Computed values

Crystal & Space group & Case & lab value & Functional & Result \\
\hline
Ge2SSe & P4/mmm & - & - & DFT (PBEsol) & theoretical density 5.237 g/cm³; avg. NN distance r_NN 2.729 Å; lattice constant a 3.859 Å; c-axis lattice parameter 5.458 Å; mean distance between the germanium site and the 6 closest atoms 2.729 Å \\
AlIn2N3 & Cc & - & - & r2SCAN meta-GGA & theoretical density 6.058 g/cm³; avg. NN distance r_NN 1.980 Å; lattice constant a 5.844 Å; unit cell dimension b 10.19 Å; c-axis lattice parameter 5.806 Å; conventional unit cell angle β 108.8 degrees \\
BGa2InP4 & Pm & - & - & DFT (PBEsol) & theoretical density 4.278 g/cm³; avg. NN distance r_NN 2.190 Å; lattice constant a 6.244 Å; unit cell dimension b 3.712 Å; c-axis lattice parameter 6.514 Å; conventional unit cell angle β 90.13 degrees \\
HgZn & P4/mmm & - & - & DFT-LDA & theoretical density 12.27 g/cm³; avg. NN distance r_NN 2.780 Å; lattice constant a 3.599 Å; c-axis lattice parameter 2.780 Å; mean distance between the mercury site and the 14 closest atoms 3.082 Å \\
As4LaLi6Y & P2/m & - & - & DFT (PBE) & theoretical density 4.269 g/cm³; avg. NN distance r_NN 2.656 Å; lattice constant a 6.921 Å; unit cell dimension b 4.300 Å; c-axis lattice parameter 7.438 Å; conventional unit cell angle β 90.08 degrees \\
GePbSi6 & P3m1 & - & - & DFT (PBE) & theoretical density 4.057 g/cm³; avg. NN distance r_NN 2.416 Å; lattice constant a 3.987 Å; c-axis lattice parameter 13.33 Å; mean distance between the lead site and the 4 closest atoms 2.617 Å \\
C7Si & P-43m & - & - & DFT (PBE) & theoretical density 3.358 g/cm³; avg. NN distance r_NN 1.635 Å; lattice constant a 3.814 Å; mean distance between the carbon site and the 4 closest atoms 1.638 Å \\
ReSTe & P-3m1 & - & - & PBE+D3(BJ) & theoretical density 9.460 g/cm³; avg. NN distance r_NN 2.553 Å; lattice constant a 3.317 Å; c-axis lattice parameter 25.50 Å; mean distance between the rhenium site and the 6 closest atoms 2.554 Å \\
AuAlO2 & P3m1 & - & - & DFT (PBEsol) & theoretical density 8.311 g/cm³; avg. NN distance r_NN 1.887 Å; lattice constant a 2.979 Å \\
Sb3ScSe3Te3 & R3m & - & - & PBE+D3(BJ) & theoretical density 6.098 g/cm³; avg. NN distance r_NN 2.888 Å; lattice constant a 4.087 Å; c-axis lattice parameter 58.17 Å; mean distance between the scandium site and the 6 closest atoms 2.842 Å \\
potassium chlorostannate (K2SnCl6) & Fm-3m & +2.4% [110] uniaxial strain & unstrained K2SnCl6 (cubic, Fm-3m): density = 2.71 g/cm³ & DFT-LDA & theoretical density 3.025 g/cm³; avg. NN distance r_NN 2.634 Å; min. Cl–1NN distance 2.410 Å; maximum first-shell Cl–neighbour separation r_max 2.420 Å; strain averaged over the two transverse directions -0.715 % \\
PbSSeZn & P3m1 & - & - & r2SCAN meta-GGA & theoretical density 5.754 g/cm³; avg. NN distance r_NN 2.552 Å; lattice constant a 4.000 Å; c-axis lattice parameter 15.97 Å; mean distance between the lead site and the 4 closest atoms 2.908 Å \\
FH3HgZn & Amm2 & - & - & PBE+D3(BJ) & theoretical density 6.432 g/cm³; avg. NN distance r_NN 1.706 Å; lattice constant a 3.403 Å; unit cell dimension b 6.285 Å; c-axis lattice parameter 6.952 Å; mean distance between the zinc site and the 6 closest atoms 2.070 Å \\
Ge2InSbSe5 & P3m1 & - & - & rev-vdW-DF2 & theoretical density 5.830 g/cm³; avg. NN distance r_NN 2.776 Å; lattice constant a 4.011 Å; c-axis lattice parameter 15.88 Å; mean distance between the indium site and the 6 closest atoms 2.819 Å \\
ScRh5 & P6/mmm & - & - & DFT (PBE) & theoretical density 9.431 g/cm³; avg. NN distance r_NN 2.648 Å; lattice constant a 5.123 Å; c-axis lattice parameter 4.334 Å; Rh-site bond distance averaged over the first neighbor shell 2.603 Å \\
Bi3Pb & Cm & - & - & DFT (PBE) & theoretical density 9.691 g/cm³; avg. NN distance r_NN 3.124 Å; lattice constant a 8.237 Å; unit cell dimension b 4.448 Å; c-axis lattice parameter 8.074 Å; conventional unit cell angle β 104.9 degrees \\
O4SiSn & I41md & - & - & DFT (PBE) & theoretical density 5.635 g/cm³; avg. NN distance r_NN 1.824 Å; lattice constant a 6.465 Å; c-axis lattice parameter 5.944 Å; mean distance between the silicon site and the 6 closest atoms 1.860 Å \\
Al7Co4Rh3 & P3m1 & - & - & DFT (PBE) & theoretical density 6.413 g/cm³; avg. NN distance r_NN 2.480 Å; lattice constant a 2.773 Å; c-axis lattice parameter 28.52 Å; mean distance between the rhodium site and the 12 closest atoms 2.703 Å \\
cubic barium metatitanate & - & -1.5% isotropic strain within the (110) plane & unstrained BaTiO3 (cubic, Pm-3m): density = 6.017 g/cm³ (above 393 K) & DFT (PBE) & theoretical density 6.103 g/cm³; avg. NN distance r_NN 2.152 Å; min. O–1NN distance 1.978 Å; maximum first-shell O–neighbour separation r_max 2.002 Å; ε_zz (z normal to the (110) plane) 0.873 % \\
α-Sn & Fd-3m & - & density = 5.77 g/cm³ (α (gray), 293 K), a = 6.49 Å (293 K, semiconducting tin) & DFT-LDA & theoretical density 5.837 g/cm³; avg. NN distance r_NN 2.799 Å; lattice constant a 6.465 Å; mean distance between the tin site and the 4 closest atoms 2.799 Å \\
BiCu2GeP & P4mm & - & - & DFT (PBE) & theoretical density 7.040 g/cm³; avg. NN distance r_NN 2.557 Å; lattice constant a 3.602 Å; c-axis lattice parameter 7.995 Å; mean distance between the bismuth site and the 5 closest atoms 2.967 Å \\
nickel disilicide (NiSi2) & I4/mmm & - & NiSi2 (cubic, Fm-3m): density = 4.83 g/cm³ (298 K) & DFT (PBE) & theoretical density 4.946 g/cm³; avg. NN distance r_NN 2.334 Å; lattice constant a 3.313 Å; c-axis lattice parameter 7.027 Å; shortest interatomic distance involving Ni 2.334 Å \\
H2TaSbS6 & R3 & - & - & PBE+D3(BJ) & theoretical density 4.712 g/cm³; avg. NN distance r_NN 2.007 Å; lattice constant a 5.903 Å; c-axis lattice parameter 17.42 Å; mean distance between the antimony site and the 6 closest atoms 2.553 Å \\
Ge5S2Se3 & C2/m & - & - & DFT (PBEsol) & theoretical density 5.396 g/cm³; avg. NN distance r_NN 2.701 Å; lattice constant a 12.82 Å; unit cell dimension b 3.871 Å; c-axis lattice parameter 9.462 Å; conventional unit cell angle β 119.5 degrees \\
Re2S3Te & P3m1 & - & - & rVV10 & theoretical density 8.182 g/cm³; avg. NN distance r_NN 2.480 Å; lattice constant a 3.313 Å; c-axis lattice parameter 12.73 Å; mean distance between the rhenium site and the 6 closest atoms 2.517 Å \\
Ca2O6TiZr & P4/mmm & - & - & DFT (PBE) & theoretical density 4.018 g/cm³; avg. NN distance r_NN 2.126 Å; lattice constant a 4.035 Å; c-axis lattice parameter 8.002 Å; mean distance between the calcium site and the 12 closest atoms 2.847 Å \\
TaMoC2 & Pmm2 & - & - & DFT (PBEsol) & theoretical density 11.63 g/cm³; avg. NN distance r_NN 2.202 Å; lattice constant a 2.840 Å; unit cell dimension b 2.961 Å; c-axis lattice parameter 5.111 Å; mean distance between the tantalum site and the 6 closest atoms 2.240 Å \\
InO3W & Pm-3m & -0.75% [001] uniaxial strain & - & DFT (PBEsol) & theoretical density 9.297 g/cm³; avg. NN distance r_NN 2.139 Å; min. In–1NN distance 2.793 Å; maximum first-shell In–neighbour separation r_max 2.806 Å; strain averaged over the two transverse directions 0.186 % \\
Al5BSb6 & P3m1 & - & - & r2SCAN meta-GGA & theoretical density 4.372 g/cm³; avg. NN distance r_NN 2.579 Å; lattice constant a 4.256 Å; c-axis lattice parameter 21.22 Å; Sb-site bond distance averaged over the first neighbor shell 2.620 Å \\
FePV & F-43m & - & - & r2SCAN meta-GGA & theoretical density 6.135 g/cm³; avg. NN distance r_NN 2.296 Å; lattice constant a 5.303 Å; mean distance between the phosphorus site and the 4 closest atoms 2.296 Å \\
cobalt monosilicide (CoSi) & Pnma & - & CoSi (cubic, P213): density = 6.6 g/cm³ & DFT (PBE) & theoretical density 6.201 g/cm³; avg. NN distance r_NN 2.281 Å; lattice constant a 5.331 Å; unit cell dimension b 2.915 Å; c-axis lattice parameter 5.999 Å; mean distance between the cobalt site and the 10 closest atoms 2.501 Å \\
HfNb4VN6 & P3m1 & - & - & DFT (PBEsol) & theoretical density 9.206 g/cm³; avg. NN distance r_NN 2.166 Å; lattice constant a 3.078 Å; c-axis lattice parameter 15.06 Å; mean distance between the hafnium site and the 6 closest atoms 2.199 Å \\